Computed values

Formula  Symmetry  Functional  Result
PdBaCl4  Pbcn, orthorhombic  r²SCAN+rVV10  mean Bader charge on barium atoms 1.64 e; mean Bader charge on palladium atoms 0.68 e; mean Bader charge on chlorine atoms -0.58 e
CuRhFe2  Cmmm, orthorhombic  r²SCAN  mean Bader charge on iron atoms 0.46 e; mean Bader charge on rhodium atoms -0.75 e; mean Bader charge on copper atoms -0.18 e
La5Si2B8  P4/mbm, tetragonal  r²SCAN  mean Bader charge on lanthanum atoms 1.44 e; mean Bader charge on silicon atoms -1.39 e; mean Bader charge on boron atoms -0.55 e
Nb8LiO14  Pbam, orthorhombic  r²SCAN  mean Bader charge on lithium atoms 0.96 e; mean Bader charge on niobium atoms 2.08 e; mean Bader charge on oxygen atoms -1.25 e
Ga2Al2Sb2O9  Pbam  r²SCAN  mean Bader charge on gallium atoms 1.99 e; mean Bader charge on aluminum atoms 2.59 e; mean Bader charge on antimony atoms 1.98 e; mean Bader charge on oxygen atoms -1.46 e
MgEuCsTe3  Cmcm, orthorhombic  r²SCAN+rVV10  mean Bader charge on cesium atoms 0.79 e; mean Bader charge on europium atoms 1.54 e; mean Bader charge on magnesium atoms 1.59 e; mean Bader charge on tellurium atoms -1.31 e
Mg2CaSrSi2  P-3m1, trigonal  r²SCAN  mean Bader charge on strontium atoms 1.37 e; mean Bader charge on calcium atoms 1.29 e; mean Bader charge on magnesium atoms 1.44 e; mean Bader charge on silicon atoms -2.77 e
Ga7ZnSr2  P-4m2, tetragonal  r²SCAN  mean Bader charge on strontium atoms 1.37 e; mean Bader charge on zinc atoms -0.15 e; mean Bader charge on gallium atoms -0.37 e
Ba2LiB5O10  P21/m, monoclinic  r²SCAN  mean Bader charge on lithium atoms 0.90 e; mean Bader charge on barium atoms 1.67 e; mean Bader charge on boron atoms 2.42 e; mean Bader charge on oxygen atoms -1.63 e
CaPt4Si12  Im-3  r²SCAN  mean Bader charge on calcium atoms 1.45 e; mean Bader charge on platinum atoms -1.77 e; mean Bader charge on silicon atoms 0.47 e
ZnCuHf2  Fm-3m, cubic  r²SCAN  mean Bader charge on hafnium atoms 1.21 e; mean Bader charge on copper atoms -1.25 e; mean Bader charge on zinc atoms -1.17 e
MoZrGaO6  P42nm, tetragonal  r²SCAN+U  mean Bader charge on gallium atoms 2.04 e; mean Bader charge on zirconium atoms 2.71 e; mean Bader charge on molybdenum atoms 2.70 e; mean Bader charge on oxygen atoms -1.24 e
YLiRb2Cl6  Fm-3m, cubic  r²SCAN+rVV10  mean Bader charge on rubidium atoms 0.89 e; mean Bader charge on lithium atoms 0.91 e; mean Bader charge on yttrium atoms 2.16 e; mean Bader charge on chlorine atoms -0.81 e
Sc4CaTe6  Cmcm, orthorhombic  r²SCAN+rVV10  mean Bader charge on calcium atoms 1.48 e; mean Bader charge on scandium atoms 1.61 e; mean Bader charge on tellurium atoms -1.32 e
ZnPt(CN)4  P42/mcm  r²SCAN  mean Bader charge on zinc atoms 1.39 e; mean Bader charge on platinum atoms 0.69 e; mean Bader charge on carbon atoms 0.95 e; mean Bader charge on nitrogen atoms -1.47 e
FeV4Ge3  I4/mcm, tetragonal  r²SCAN  mean Bader charge on vanadium atoms 0.82 e; mean Bader charge on iron atoms 0.12 e; mean Bader charge on germanium atoms -1.14 e